Computed values

We ran PET-MAD-S 1.6 (machine-learned potential) on YSc4AlN6 (P2/m) and found that its bulk elastic modulus is 191 GPa.
We ran PET-OMAD-S (machine-learned potential) on AgAlTiS4 (C2) and found that its bulk elastic modulus is 32 GPa.
When SnGe (F-43m) is calculated with PET-OMAD-S (machine-learned potential), the bulk elastic modulus is 49 GPa.
When Au5NiSb (P4/mmm) (in the unit cell of Au5NiAs) is calculated with GGA-PBEsol, the bulk elastic modulus is 176 GPa.
When A15 V3Au is calculated with HSE06, the bulk elastic modulus is 213 GPa.
We ran MACE-MPA-0 (machine-learned potential) on FePt6Pd (P4/mmm) and found that its bulk elastic modulus is 238 GPa.
We ran r²SCAN on ZrPtPb (F-43m) and found that its bulk elastic modulus is 134 GPa.
When TaPd5Zn4 (P4/mmm) is calculated with GGA-PBEsol, the bulk elastic modulus is 178 GPa.
We ran r2SCAN+D3(BJ) on Ne (Fm-3m) and found that its bulk elastic modulus is 4 GPa. When Ne (solid) is measured, the bulk modulus is 1.1 GPa (temperature above 0 K).
When ZrTaN2 (Pmma) is calculated with PET-OMAD-S (machine-learned potential), the bulk elastic modulus is 274 GPa.
We ran PET-OMat-S (machine-learned potential) on NaFeBi2O6 (R3) and found that its bulk elastic modulus is 98 GPa.
We ran PET-OMAD-S (machine-learned potential) on KAgCdS2 (P2/c) and found that its bulk elastic modulus is 20 GPa.
When full-Heusler ZrCo2Ga (Fm-3m) is calculated with r²SCAN, the bulk elastic modulus is 171 GPa.
We ran GGA-PBEsol on ZrVCu2Sn4 (P4mm) and found that its bulk elastic modulus is 108 GPa.
We ran PET-OMAD-S (machine-learned potential) on Sr3PtAl2InGe2 (Amm2) and found that its bulk elastic modulus is 59 GPa.
When MnAl2B2 (P4/mbm) is calculated with HSE06 (remark: doubtful), the bulk elastic modulus is 155 GPa.